PtMg$_{7}$ [Fm$\bar{3}$m]; TM (remark: doubtful: it includes the strain energy of another functional's geometry); enthalpy of formation -0.12 eV atom⁻¹
Ba2SbAsO6 [Cm]; rSCAN (remark: doubtful: it includes the strain energy of another functional's geometry); enthalpy of formation -2.18 eV atom⁻¹
Zr$_{3}$Ru$_{3}$Ge$_{2}$Si [P$\bar{6}$2m]; MACE-MPA-0 (machine-learned potential); enthalpy of formation -0.87 eV atom⁻¹
TaVSi [P4/nmm]; RPA@r2SCAN; enthalpy of formation -0.55 eV atom⁻¹
Sc$_{4}$RhAg$_{3}$ [P4/mmm]; MS-B86bl; enthalpy of formation -0.51 eV atom⁻¹
Mn$_{2}$Ir$_{2}$Co$_{2}$GaSi [P$\bar{4}$m2]; DFT-HSE06; enthalpy of formation -0.56 eV atom⁻¹
CuFeSb [P4/nmm]; SCAN+rVV10 (remark: doubtful: it includes the strain energy of another functional's geometry); enthalpy of formation -0.01 eV atom⁻¹
Rb$_{4}$ZrTiSb$_{4}$ [I222]; DFT-PBEsol; enthalpy of formation -0.43 eV atom⁻¹
AgZrPO$_{5}$ [C2/c]; MACE-MPA-0 (machine-learned potential); enthalpy of formation -2.46 eV atom⁻¹
Ca$_{2}$Cu$_{2}$Zn [Immm]; DFT-r2SCAN; enthalpy of formation -0.17 eV atom⁻¹
Li$_{3}$AcSb$_{2}$ [P$\bar{3}$m1]; DFT-PBEsol; enthalpy of formation -0.88 eV atom⁻¹
Co$_{6}$PtNi$_{2}$ [P$\bar{3}$m1]; DFT-PBEsol; enthalpy of formation 0.05 eV atom⁻¹
ZrNi2Ge [P63/mmc]; SevenNet-0 (machine-learned potential); enthalpy of formation -0.64 eV atom⁻¹
cubic perovskite SrVO$_{3}$; DFT-PBEsol; enthalpy of formation -2.90 eV atom⁻¹
VAu$_{4}$ [C2/m]; DFT-HSE06 (remark: doubtful: it includes the strain energy of another functional's geometry); enthalpy of formation -0.17 eV atom⁻¹
Y$_{3}$MoS$_{6}$ [R$\bar{3}$]; SOGGA (remark: not the ground state; doubtful: it includes the strain energy of another functional's geometry); enthalpy of formation -1.61 eV atom⁻¹
Ga2TeS [R3m]; PET-MAD-S 1.6+D3(BJ) (machine-learned potential); enthalpy of formation -0.56 eV atom⁻¹
Ge$_{2}$Mg$_{3}$ZnO$_{6}$ [P4mm]; rVV10; enthalpy of formation -1.81 eV atom⁻¹
GaAlAsBi [Pmn2$_{1}$]; rev-vdW-DF2; enthalpy of formation -0.09 eV atom⁻¹
Rb$_{2}$NbI$_{6}$ [Fm$\bar{3}$m]; PET-MAD-S 1.6 (machine-learned potential); enthalpy of formation -1.25 eV atom⁻¹
HfRuIn$_{5}$ [P4/mmm]; PET-OMat-S (machine-learned potential); enthalpy of formation -0.06 eV atom⁻¹
PbSn2ZnS4 [P2/m]; DFT (LDA); enthalpy of formation -0.63 eV atom⁻¹
TaCo$_{2}$ [Fd$\bar{3}$m]; PET-OMat-S (machine-learned potential); enthalpy of formation -0.23 eV atom⁻¹
Nb3Cr5 [Im-3m]; AM05 (remark: doubtful: it includes the strain energy of another functional's geometry); enthalpy of formation 0.12 eV atom⁻¹